Computed values

TiCsSe2 (C2/c) / WC / net magnetic moment 0.2 μB per atom
Pb3HgSe2Te2 (Cmmm) / r²SCAN / longest distance from Te to its first shell of neighbours 3.258 Å